Calculated properties

Calculations on interstitial H (charge 0; as H on metal; nearest metals Zn at 1.8 Å, Ga at 2.1 Å, Ga at 2.4 Å, Ga at 2.6 Å and Ga at 3.3 Å) in a-InGaZnO₄ (cooling rate 3 K/ps) with r²SCAN (remark: not checked against measurements; a learned potential made the glass; the structure isn't a minimum in HSE06; this form is never the stable one in HSE06) yield a square root of the second central moment of the full EPR spectrum due to In, Ga and H hyperfine interactions of 18.0 mT, a standard deviation of the complete electron paramagnetic resonance line shape from hyperfine coupling to all indium, gallium and hydrogen nuclei but the single largest contributor of 5.0 mT and a spin PR (fraction of the ~170-atom supercell) of 0.036.

Calculations on the gas-phase dissociative electron attachment e⁻ + SiCl3(NHtBu) → SiCl3⁻ + NHtBu with ωB97M-V//ωB97X-D3(BJ) (remark: not checked against measurements) yield a 0 K thermochemical threshold energy of 1.53 eV.

Calculations on Ta on Ru's site at the basal ⟨a⟩ edge dislocation in Ru [P63/mmc] (Burgers vector 1/3⟨11-20⟩, line along ⟨1-100⟩, glide plane (0001), one defect per 9.3 Å of line) with r²SCAN on PBEsol geometries (remark: this method missed its lab check in other metals) yield an E_b to the dislocation, positive if attractive of 1.17 eV.

Calculations on adsorbed CH₃ on a fluorinated α-Al₂O₃ (0001) surface carrying 15.3 bridging F atoms per nm² (coverage 0.73 × 10¹⁴ cm⁻², molecular state) with r²SCAN+rVV10 (remark: not checked against measurements) yield an E_ads (negative for stable adsorption) of -0.11 eV.

With r²SCAN, we obtain for Cu (fcc) sigma-7 (321)[1̄11] symmetric tilt grain boundary with Mn solute (0.96 nm² per solute atom) (remark: only its sign was checked against measurements) a Rice-Wang strengthening energy per solute atom (positive = strengthening, negative = embrittling), solute in its most stable site on either fracture surface of 0.20 eV and a work of separation with solute minus that without, per area (solute at the most stable site of either fracture surface) of 0.03 J/m^2.

Calculations on the (111)[11̄0] symmetric tilt GB in C11b-structure MoSi₂ with r²SCAN (remark: not checked against measurements) yield a grain boundary formation energy of 2.078 J/m^2 and an interface excess volume per area of 0.29 angstrom.

With PBEsol ΔSCF on r²SCAN+rVV10 geometries, we obtain for a surface N atom (bonded to 2 H and Si, and to Ti of the adsorbate; donating 2 H bonds to N; 0.8 Å below the adsorbate-free surface's top heavy atom) beside intact adsorbed Ti(NMe2)4 on amorphous Si3N4 with 4.3 NH2 and 4.3 NH per nm² (coverage 0.86 per nm²) (remark: its lab check passed, but had no case like this; one small patch, and a learned potential made the glass; the surface is metastable, as it has a lower form; partly dissociated, with a bond stretched by over 18%; a bond of the surface opens) an E_B(N 1s) (adsorbate-free surface E_vac = 0, calibrated to one experimental line) of 402.39 eV and an E_B(N 1s) − E_B(substrate N 1s) of 1.23 eV.

Calculations on HCHO on unpassivated, bare Mo(110) (coverage 0.89 × 10¹⁴ cm⁻², molecular state) with r²SCAN+rVV10 yield an adsorption-induced deformation energy of the surface of 0.16 eV, an adsorbate distortion energy of 2.59 eV, an interaction energy of the deformed adsorbate and surface of -5.43 eV, a nonlocal dispersion component of E_ads of -0.25 eV, a ΔE_ZPE on adsorption of 0.04 eV and a highest harmonic wavenumber of the adsorbate of 3020 cm^-1.